Calculated properties

AgHg2BSe4 in Pmn21 / r²SCAN+rVV10 / density 7.35 g/cm3 / signed distance to the hull of all other phases (positive above) 31 meV per atom / cohesive energy 2.90 eV atom⁻¹
Zn17CoW18N36 in P-3m1 / r2SCAN meta-GGA / average volume per atom 9.8 Å³ per atom
Hf3SiO8 in I-42m / G₀W₀@r²SCAN (with r²SCAN's spin-orbit coupling added) / computed lowest direct energy gap at the G0W0 level including spin–orbit interaction 7.16 eV / computed difference between the direct and fundamental band gaps (G0W0+SOC) 0.26 eV
Ba2SrO3 in Immm / r²SCAN0 / net magnetic moment μ 0.00 Bohr magnetons per atom
orthorhombic BiTaO4 / r2SCAN meta-GGA / bulk modulus B 105 GPa
Sc3S4 in C2/m, (001) slab / r2SCAN meta-GGA / surface energy 0.57 J/m2
Heusler Co2MnGa in Fm-3m, (331) slab / r2SCAN meta-GGA / WF 4.42 eV
SrNdCoO4 in I4mm / r²SCAN+U (remark: 4f moments left out) / net magnetic moment μ 0.00 Bohr magnetons per atom